Computed values

Task: estimate the DFT-PBEsol result for the band of the antisymmetric C-H stretch of CH3 bonded to N (the lower in wavenumber of 2 such; 3 modes per cell) at the reacting site after the step Zn-O-H* + Hf(NMe2)4 → Zn-O-Hf(NMe2)3* + HNMe2 (earlier: ZnMe2 binds at O-H and loses Me as CH4, then H2O replaces the grafted group's Me with OH, releasing CH4) on (101)-oriented alpha-cristobalite SiO2 with 4.9 Q3 Si-OH surface sites per nm² (1.6 nm² cell) (remark: not checked against measurements; the product may have lower forms; rough, from few k-points).
Answer: sum of the two in-plane components of the infrared intensity per cell 140 km/mol

Task: estimate the r2SCAN+rVV10 result for the reaction Si-H* + BMe3 → Si-BMe2* + CH4 (ligand exchange on a hydrogen-ended surface) on Si(100)-(2×1):H (one H per dimer atom) (1.18 nm² cell).
Answer: outward dipole moment of the cell at the transition state relative to the unreacted surface 0.16 e Å, Hirshfeld atomic charge q of the Si reaction center at the transition state 0.09 e, Hirshfeld atomic charge q of the H reaction center at the transition state 0.03 e, Hirshfeld atomic charge q of the B reaction center at the transition state 0.02 e, Hirshfeld atomic charge q of the C reaction center at the transition state -0.10 e and μ_after − μ_before for the surface in this step (per cell, outward component, without any gaseous product) 0.18 e Å

Task: estimate the harmonic transition-state theory on rev-vdW-DF2 result for Si2H6 decomposition (Si2H6* → 2 SiH3*) on Si-terminated NiSi2(111) predosed with 1.7 PF3 per nm² (1.15 nm² cell) (remark: this method missed its lab check on clean surfaces' barriers; only an estimate, as no saddle converged).
Answer: log10 of the forward rate constant in s⁻¹ at 200 °C 3.9, log10 of the forward rate constant in s⁻¹ at 300 °C 5.2, log10 of the forward rate constant in s⁻¹ at 400 °C 6.1 and log10(sr) at 300 °C, with sr the reactive sticking coefficient without blocking by the layer -6.4

Task: estimate the PBEsol on HSE06 geometries result for the aluminum–aluminum complex (Al(B)–Al(B)) in hexagonal boron nitride (at the measured lattice, charge +1, spin 1/2, about C2 symmetry, nucleus: B with 3 N at 1.43 to 1.45 Å, 3.7 Å from the atom with the most spin, mean of 2 alike).
Answer: ¹¹B Fermi contact term A_iso 0.58 MHz, ¹¹B anisotropic hyperfine constant b (A∥ = a + 2b) 0.62 MHz, CQ(¹¹B) 3.48 MHz and N↑ − N↓ in the atom's Voronoi cell 0.001 electrons

Task: estimate the r2SCAN + T-matrix and Boltzmann transport result for a gold dopant on a gallium site (Au(Ga)) in β-gallium(III) oxide (space group #12) (octahedral Ga site, neutral, 1e20 defects/cm³, averaged over directions) (remark: this method missed its lab check).
Answer: thermal conductivity (lattice part, 200 K) 21.9 W m⁻¹ K⁻¹, thermal conductivity (lattice part, 400 K) 11.2 W m⁻¹ K⁻¹ and thermal conductivity (lattice part, 600 K) 7.62 W m⁻¹ K⁻¹

Task: estimate the r2SCAN with a full core hole result for an O atom (neighbours Ga at 1.87 Å (which has 4 O), Ga at 1.91 Å (4 O), In at 2.33 Å (6 O), In at 2.37 Å (7 O); 3.96 Å from the defect) at an O vacancy (charge 0; the missing O was bonded to 3 In and 1 Ga; nearest metals In at 2.0 Å, In at 2.1 Å, In at 2.1 Å, Ga at 2.3 Å and Ga at 4.0 Å) in non-crystalline In-Ga oxide of metal composition In:Ga = 2:1 (1 eV broadening, energy scale calibrated to ZnO's measured peak) (remark: not checked against measurements; a learned potential made the glass; it may ionize in a larger cell).
Answer: O K-edge XANES peak height (absolute cross section, peak 1 of 4) 1.08 Mb, peak absorption cross section at the oxygen K edge (2nd peak out of 4) 1.09 Mb, σ_abs at the 3rd of 4 O K-edge peaks 0.52 Mb and O K-edge absorption cross section at the 4th of 4 peaks 0.47 Mb

Task: estimate the RPBE on rescaled r2SCAN geometries result for interstitial F in Re (space group P63/mmc) (most stable site, F next to 4 Re, F taken from F2 gas) (remark: not checked against measurements).
Answer: heat of solution without zero-point correction 2.49 eV and energy of solution corrected for zero-point vibrations using r2SCAN frequencies 2.55 eV

Q: What does r2SCAN on HSE06 geometries give for the nitrogen–fluorine complex (N(O)–F(O)) in cubic yttria (space group #206) (charge +1, spin 1/2, about C1 symmetry, nucleus: Y with 5 O at 2.21 to 2.32 Å and 1 N at 2.48 Å, 2.48 Å from the atom with the most spin)?
A: The N↑ − N↓ in the atom's Voronoi cell is 0.032 electrons.

Task: estimate the optB86b-vdW on r2SCAN geometries result for vacancy-assisted tantalum migration in IrO2 (iridium oxide) (space group #136) (on Ir's site, paired with a vacancy of Ir) (remark: not checked against measurements).
Answer: vacancy–solute binding energy, positive for attraction 1.05 eV

Q: What does RPBE-D3//r2SCAN+rVV10 give for SF6 adsorbate on a bare hexagonal La2O3(0001) slab (coverage 0.83 per nm², intact) (remark: not checked against measurements; at best metastable, as a reacted form is lower in r2SCAN+rVV10)?
A: The electronic adsorption energy ΔE_ads, exothermic negative is -0.20 eV.

Q: What does LAK on r2SCAN geometries give for an O atom (bonded to 1 In and 3 Zn; 3.13 Å from the defect) at an O vacancy (charge 0; the missing O was bonded to 4 In; nearest metals In at 1.4 Å, In at 2.0 Å, In at 2.4 Å, In at 2.5 Å and Zn at 3.3 Å) in non-crystalline In-Zn oxide of metal composition In:Zn = 1:1 (remark: such values missed their lab check; a learned potential made the glass)?
A: The ¹⁷O quadrupolar coupling constant C_Q is -1.43 MHz.

Task: estimate the DFT (r2SCAN) result for the yttrium–aluminum complex (Y(Hf)–Al(Hf)) in HfO2 (hafnia) (space group #29) (in its lowest form at each charge) (remark: not checked against measurements).
Answer: minimum principal component of the elastic dipole tensor for q = 0 (positive = expansive) 4.7 eV, second-largest principal component of the elastic dipole tensor for charge state 0 (positive if the defect expands the lattice) 11.5 eV and largest principal value of the elastic dipole tensor in charge state 0 (positive for lattice expansion) 13.0 eV

Q: What does DFT-PBEsol give for the band of the symmetric N-C stretch of CH3 bonded to N (2 modes per cell) at the reacting site before the step N-Hf(NH2)(NMe2)2* + NH3 → N-Hf(NH2)2(NMe2)* + HNMe2 (earlier: Hf(NMe2)4 binds at N-H and loses NMe2 as HNMe2, then NH3 replaces the grafted group's NMe2 with NH2, releasing HNMe2) on β-Si3N4(0001) covered with NH2 (6.0 nm⁻²) and NH (6.0 nm⁻²) (1.5 nm² cell) (remark: such values missed their lab check in r2SCAN+rVV10)?
A: The intensity-weighted mean harmonic frequency is 975 cm⁻¹.

Task: estimate the ωB97M-V//ωB97X-D3(BJ) result for the gas-phase protolysis Sn(CH3)(OH)3 + H2O → Sn(OH)4 + CH4.
Answer: enthalpy of reaction at 298 K -26.3 kJ mol⁻¹, Gibbs free energy of reaction at 100 °C and 1 bar -21.2 kJ mol⁻¹, Gibbs free energy of reaction at 200 °C and 1 bar -20.1 kJ mol⁻¹, Gibbs free energy of reaction at 300 °C and 1 bar -19.0 kJ mol⁻¹ and Gibbs free energy of reaction at 400 °C and 1 bar -18.0 kJ mol⁻¹

Task: estimate the hybrid DFT (HSE06) result for O_i near the a-Hf0.5Zr0.5O2/a-SiO2 interface (5.8 Å into the amorphous Hf0.5Zr0.5O2 from interface 2, bonded to 2 O at charge +2, bonded to 1 Hf + 2 Zr at charge -2, Fermi level at the VBM of amorphous Hf0.5Zr0.5O2, against O2 molecules) (remark: one site in one model; the defect moves or rebonds away from this site; not converged with the cell's size; its depth differs with its charge; not checked against measurements).
Answer: ΔEf, charge state -2 4.59 eV

Q: What does hybrid DFT (HSE06) give for V_Ga near the interface of pseudomorphic Al0.5Ga0.5N on GaN(0001) (4.1 Å into the Al0.5Ga0.5N from interface 1, the Ga face, (0001), of GaN against Al0.5Ga0.5N, at a site bonded to 4 N) (remark: one site in one model; this method missed its lab check)?
A: The position of the vertical 0 → -1 level above the top of the valence band of GaN is 2.03 eV, the E(q = -1, geometry of q = 0) − E(q = -1, relaxed geometry) is 0.65 eV, the position of the vertical -1 → 0 level above the top of the valence band of GaN is 0.81 eV, the E(q = 0, geometry of q = -1) − E(q = 0, relaxed geometry) is 0.57 eV and the ΔQ between the relaxed geometries of charge states 0 and -1 is 1.8 amu^½ Å.

Task: estimate the rev-vdW-DF2 result for Ni(iPr-dad)2 adsorbed on Ni/Si-terminated NiSi(111) precovered with 3.9 CH3 per nm² (1.54 nm² cell, iPr-dad: 1,4-diisopropyl-1,4-diazabutadiene) (remark: this method missed its lab check on clean surfaces).
Answer: adsorbate binding energy (negative = attractive) -0.90 eV

Q: What does r2SCAN+rVV10 give for a Cl atom (bonded to Si) of intact adsorbed SiH2Cl2 on pristine (-111) facet of m-ZrO2 (coverage 0.75 per nm²) (remark: at best metastable, as a reacted form is lower)?
A: The Cl–Si bond length is 2.18 Å and the height above the topmost non-hydrogen atom of the adsorbate-free surface is 2.0 Å.

Task: estimate the DFT (r2SCAN) result for Sn segregated to the (21-31) twin boundary of hcp Ru (substituting for Ru 2.2 Å from the boundary plane, one solute atom per 0.93 nm²) (remark: this method missed its lab check).
Answer: E_seg vs. substitutional solute in bulk Ru (E_seg < 0: segregation favored) -0.61 eV

Task: estimate the DFT-PBEsol result for a single Mn adatom on the Mg(0001) surface (remark: the same calculation in r2SCAN+rVV10 missed its lab check on metal adatoms).
Answer: adsorption energy referenced to the isolated gas-phase atom (negative if bound) -1.751 eV

Task: estimate the r2SCAN+rVV10 result for an N atom (in NH; bonded to H, and to 4 Ta of the surface) of the adsorbed product of the step NH2* → NH* + H* (earlier: NH2 is adsorbed alone) on clean Ta(110) (coverage 0.81 per nm²) (remark: the product may have lower forms).
Answer: N–H bond length 1.02 Å, length of the shortest bond from nitrogen to surface tantalum 2.07 Å, max. N-Ta bond length (adsorbate-substrate) 2.64 Å and height above the topmost non-hydrogen atom of the adsorbate-free surface 1.2 Å

Q: What does DFT (r2SCAN) give for F_O in a-InGaZnO4 (charge -1, as a fluoride ion, with two electrons trapped near it, with F bonded to In at 2.15 Å, In at 2.23 Å, In at 2.29 Å) (remark: a learned potential made the glass; in a larger cell the conduction band may take its electrons)?
A: The highest harmonic frequency from a partial Hessian of the defect atoms only is 356 cm⁻¹ and the AIM charge q(F) of that atom is -0.80 e.

Q: What does G0W0@ωB97X-D3(BJ)//ωB97X-D3(BJ) give for gaseous HfCp2(OH)2 (name: bis(cyclopentadienyl)dihydroxohafnium) (remark: not checked against measurements)?
A: The binding energy of the occupied level numbered 13 from the HOMO, degenerate sets counted once is 22.6 eV, the binding energy of the occupied level numbered 14 from the HOMO, degenerate sets counted once is 27.1 eV and the binding energy of the occupied level numbered 15 from the HOMO, degenerate sets counted once is 28.9 eV.

Q: What does harmonic transition-state theory on RPBE//rev-vdW-DF2 give for *CH3CH2I → *CH3CHI + *H on CH2CHCH2*-precovered Mo(110), 2.7 CH2CHCH2* nm⁻² (1.12 nm² cell) (remark: the barrier may be too high, as the path starts above the reactants' lowest state; may be too fast, as any rise to the separated fragments isn't counted; a reactant or product has no intact minimum; further bonds break past the saddle)?
A: The log10 of the forward rate constant in s⁻¹ at 200 °C is 0.4, the log10 of the forward rate constant in s⁻¹ at 300 °C is 2.5 and the log10 of the forward rate constant in s⁻¹ at 400 °C is 3.9.

Task: estimate the r2SCAN+rVV10 result for the reaction Sn* + 4 F* + 3 H2O(g) → Sn vacancy + SnF(OH)3(g) + 3 HF(g) at a top Sn atom (originally bonded to 6 F) on SnF4(001) (1.65 nm² cell) (remark: this method missed its lab check on which materials etch).
Answer: overall reaction energy, normalised to the number of atoms removed 5.36 eV

Q: What does harmonic transition-state theory on optB88-vdW//rev-vdW-DF2 give for the reaction HCl* + O* → OH* + Cl* on Al-terminated θ-CuAl2(001) precovered with 13.7 O per nm² (1.46 nm² cell) (remark: the same calculation in rev-vdW-DF2 missed its lab check on clean surfaces' barriers; the surface itself rearranges; the layer rearranges into a lower form than its reference; the layer has a lower arrangement that the search missed; the saddle has no imaginary mode on a rigid slab; the layer rearranges into a higher form than its reference, and a lower one may exist; may include a further rebuilding of the surface; may be too fast, as any rise to the separated fragments isn't counted)?
A: The log10 of the reverse rate constant in s⁻¹ at 300 °C, per site at unit coverages is -8.6.

Task: estimate the r2SCAN+rVV10 result for the reaction C2H5* → H* + C2H4(g) (β-hydride elimination; the group's β H atom goes to a surface Al atom that is two bonds from its site) at two neighbouring top atoms (Al-C2H5 and Al-H) on otherwise H-terminated AlN(0001) (H on three top atoms in four, 1.00 nm² cell).
Answer: Bader charge of the reacting H atom at the transition state -0.74 e

Task: estimate the r2SCAN+rVV10 on rev-vdW-DF2 geometries result for an ordered monolayer of the phosphonic acid C6H6F9O3P (R-PO(OH)2 → RPO3H* + H*, R = 1H,1H,2H,2H-perfluorohexyl, H* on a surface anion) on bare rutile TiO2(110) (2.61 molecules per nm², 1 per cell) (remark: not checked against measurements; sensitive to the slab's thickness).
Answer: reaction energy per molecule relative to the uncoated surface and gas-phase molecules (negative = favorable) -3.36 eV

Task: estimate the HSE06 on r2SCAN geometries result for an O atom (bonded to 2 Ga and 1 Zn; 3.20 Å from the defect) (the lower in coupling of 2 such) at an O vacancy (charge +2; the missing O was bonded to 3 Ga; nearest metals Ga at 1.9 Å, Ga at 1.9 Å, Ga at 2.1 Å, Ga at 3.2 Å and Zn at 3.5 Å) in non-crystalline Ga-Zn oxide of metal composition Ga:Zn = 2:1 (remark: such values missed their lab check; a learned potential made the glass; includes a lasting rearrangement of the glass; the sign means little, as η is near 1).
Answer: ¹⁷O quadrupolar coupling constant C_Q -5.60 MHz

Q: What does hybrid DFT (HSE06) give for Zr on Sc's site next to Zr on Sc's site in cubic Sc2O3 (space group Ia-3) (in its lowest form at each charge) (remark: not checked against measurements)?
A: The minimum principal component of the elastic dipole tensor for q = 0 (positive = expansive) is 4.9 eV, the second-largest principal component of the elastic dipole tensor for charge state 0 (positive if the defect expands the lattice) is 6.3 eV and the largest principal value of the elastic dipole tensor in charge state 0 (positive for lattice expansion) is 8.8 eV.

Task: estimate the HSE06 ΔSCF on r2SCAN geometries result for an O atom (neighbours Zn at 1.91 Å (which has 4 O), Zn at 1.92 Å (4 O), Zn at 1.92 Å (4 O), Zn at 2.10 Å (4 O); 2.66 Å from the defect) at an O vacancy with one H 2.9 Å away (charge -1; as H on metal; the missing O was bonded to 4 Zn; the metals nearest to the vacant site are Zn at 1.5 Å, Zn at 1.6 Å, Zn at 1.8 Å, Zn at 2.3 Å and Zn at 3.2 Å) in non-crystalline In-Zn oxide of metal composition In:Zn = 1:2 (remark: not checked against measurements; a learned potential made the glass; it may ionize in a larger cell; metals trap two of the electrons, and in HSE06 such forms are almost never as stable as charge +1; without the cell's charged background, about 0.2 eV higher per unit of positive charge).
Answer: ΔBE(O 1s) relative to the O mean in the defect-free film -0.35 eV

Q: What does rev-vdW-DF2//r2SCAN+rVV10 give for the etch reaction PbF2(s) + 2 H2(g) → PbH2(g) + 2 HF(g) of PbF2 in its bulk form (space group Fm-3m) (remark: only r2SCAN+rVV10 has a lab check's verdict)?
A: The overall reaction energy, normalised to the number of atoms removed is 4.51 eV.